MACE-MPA-0 (machine-learned potential) run on rhombohedral SnBiSbTe4 (space group R3m, no. 160), neutral bismuth antisite on the tellurium site (next to 3 Bi), vs. pure elements, 28 atoms/cell (remark: doubtful: it includes the strain energy of another functional's geometry) finished: ΔEf = 0.60 eV
DFT-PBE run on cubic magnesium zinc sulfide Mg3ZnS4 (space group Pm-3m, no. 221), neutral zinc self-interstitial, vs. pure elements, 32 atoms/cell (remark: doubtful: it includes the strain energy of another functional's geometry) finished: ΔEf = 2.51 eV
DFT (LDA) run on fcc copper, neutral hydrogen at an interstitial site, vs. pure elements, 27 atoms/cell (remark: doubtful: it includes the strain energy of another functional's geometry) finished: ΔEf = 0.04 eV
DFT (r2SCAN) run on rhombohedral thallium arsenic selenide (Tl3AsSe3) (space group R3m, no. 160), neutral selenium antisite on the arsenic site, vs. pure elements, 28 atoms/cell finished: ΔEf = 1.29 eV
vdW-DF-cx run on tetragonal ditungsten boride (W2B) (space group I4/mcm, no. 140), neutral vacant tungsten site, 24-atom supercell, W-rich conditions (remark: doubtful: it includes the strain energy of another functional's geometry) finished: ΔEf = 2.80 eV
DFT-PBEsol run on orthorhombic Ti-Al compound Ti3Al5 (space group Pmmm, no. 47), neutral vacant titanium site (next to 10 Al and 2 Ti), 32-atom supercell, Al-rich conditions finished: ΔEf = 0.99 eV
DFT-PBE run on CsCl-type OsZr, neutral vacant osmium site, 32-atom supercell, Zr-rich conditions finished: ΔEf = 0.31 eV
DFT-PBE run on tetragonal GeSiO4 (space group P-42_1m, no. 113), neutral vacant oxygen site (next to 2 Ge and 1 Si), vs. pure elements, 24 atoms/cell finished: ΔEf = 4.42 eV